Ag₄I₃Cl (Pm3̄m) / DFT (PBEsol) (remark: doubtful: the cell and its end members may not have kept one structure) / mixing energy relative to AgCl and AgI in the Fm3̄m structure: 16.66 meV per atom
Fe₂LuLaO₆ (R32) / HSE12s / net spin moment: 1.00 μ_B/atom
GeV₂C₂Sn (P3m1), keeping the GeSi₂C₂Sn lattice / r2SCAN meta-GGA / calculated bandgap: 0.00 eV
Pd₂Pt (P3̄m1), (0001) plane strained biaxially by +3% / HSE06 hybrid DFT / calculated bandgap: 0.00 eV
InCdSbSe (R3m) / TPSSh / calculated bandgap: 0.34 eV
NiSc₂Mg₂ (I4/mmm), (001) plane strained biaxially by +1% / OFR2 / density of states N(E) averaged over approximately E_F ± 0.2 eV: 0.518 states/eV per atom / strain energy per atom: 1.166 meV per atom / mean biaxial stress (tension positive): 1.061 GPa
LaNiZn (P4/nmm), on the lattice of LaNiAl / DFT-LDA / density of states N(E) averaged over approximately E_F ± 0.2 eV: 1.031 states/eV per atom
TaLi₃Se₄ (P4̄3m) / r2SCAN meta-GGA (remark: doubtful) / m_e*: 1.64 m_0
LaHI₂ (R3m) / r²SCAN+D3(BJ) / hole effective mass (harmonic mean over directions): 1.897 m_0
Bi₄Sr₄Rb₃K (I4mm) / HSE06 hybrid DFT / calculated bandgap: 1.16 eV
GaAgLaCa (F4̄3m), keeping the CaLaCuGa lattice / rSCAN / density of states N(E) averaged over approximately E_F ± 0.2 eV: 0.601 states/eV per atom / mean magnitude of the group velocity on the Fermi surface: 4.747 10⁵ m/s
GaAlTe2Se (Cc) / r2SCAN meta-GGA / maximum zone-centre phonon frequency ω_max of the modelled cell: 391.6 cm⁻¹ / mixing energy relative to GaAlSe₃ and GaAlTe₃ in the Cc structure: 1.440 meV per atom
ZnPb₅S₆ (P3̄m1), keeping the Pb₅CdS₆ lattice / LDA (VWN) / calculated bandgap: 0.28 eV
SiSn (P63mc), at 4 GPa / DFT (PBEsol) (remark: doubtful) / κ_l,avg (300 K): 42.95 W/mK / in-plane (⊥ c) lattice thermal conductivity at 300 K: 45.34 W/mK / κ_L,c(300 K): 38.15 W/mK / direction-averaged lattice contribution to the thermal conductivity at 300 K with every element isotopically pure: 49.31 W/mK
Al₄GaBN₆ (Cm) / DFT (PBEsol) (remark: without LO-TO splitting) / highest phonon wavenumber at q = 0 (without LO–TO splitting): 957 cm⁻¹
Sr2In (I4/mmm) / DFT (PBEsol) (remark: without LO-TO splitting) / highest phonon wavenumber at q = 0 (without LO–TO splitting): 108 cm⁻¹
Ag2ZnGeS3Te (Cm) / r2SCAN meta-GGA / average nearest-neighbor distance at the 4-coordinate Ge site: 2.337 Å
PbSn₂Si₅ (Cm) / DFT (PBEsol) / polycrystalline shear wave velocity: 2.814 km s⁻¹ / Debye characteristic temperature from elastic data: 316.3 K
Al₄GaZn₃Fe₄ (Imm2) / EV93 / calculated bandgap: 0.00 eV
KIrSe2 (R-3m) / DFT (PBEsol) / E_f: -0.63 eV/atom
Pd₃Sc₂Ca (P4/mmm) / TM / density of states N(E) averaged over approximately E_F ± 0.2 eV: 0.613 states/eV per atom
SrLaPt2Ga2 (P-3m1) / HSE06 hybrid DFT / density of states N(E) averaged over approximately E_F ± 0.2 eV: 0.483 states/eV per atom
RuAsSe (P2₁/c) / r²SCAN+D3(BJ)-ATM (remark: doubtful: it includes the strain energy of another functional's geometry) / E_f: -0.51 eV/atom
SnAlY (P6̄m2), keeping the LaAlSn lattice / r2SCAN meta-GGA / lowest ω_opt(Γ) (< 0 if imaginary): -78.81 cm⁻¹